Computed values

| formula | symmetry | system | method | calculated band gap Eg [eV] |
|---|---|---|---|---|
| MnNi7 | Fm-3m | at 8 GPa | HSEsol | 0.0 |
| TlH3Cu2S2O10 | #12 | - | DFT (PBEsol) | 0.0 |
| Sn4H6Cl10Ge4 | #2 | - | r2SCAN+D3(BJ) | 2.9 |
| delafossite cuprous aluminate | #166 | uniaxially strained by -2% along [0001] | LAK | 2.4 |
| Cu2CrSiSe4 | #31 | under biaxial strain of +3.6% in the (100) plane | DFT (PBEsol) | 0.0 |
| Hf6MnAsP | #174 | spin-restricted | r2SCAN-L | 0.0 |
| scandium dioxide | #12 | - | AM05 | 3.3 |
| CuSn2Sb3 | #9 | pressure: 2 GPa | DFT (PBEsol) | 0.0 |
| PtBi2SnO6 | #146 | lattice fixed to that of PtIn2SnO6 | hybrid DFT (HSE06) | 0.0 |
| Ba4Mg4AsP3O2 | Amm2 | -4.5% biaxial strain in the (010) plane | HSEsol | 0.5 |
| TaCo4Al5 | P4/mmm | +0.5% biaxial strain in the (001) plane | DFT (LDA) | 0.0 |
| Sc2Ni9Ga | #123 | under biaxial strain of -1.2% in the (001) plane | hybrid DFT (HSE06) | 0.0 |
| Fe4Co4SiGe3 | #8 | - | hybrid DFT (HSE06) | 0.0 |
| Cu3AgPb2Te6 | #1 | - | hybrid DFT (HSE06) | 0.0 |
| V2WSiGe5 | #1 | - | r2SCAN+rVV10 | 0.0 |
| Al8As7Sb | #121 | - | evGW0@r2SCAN | 2.0 |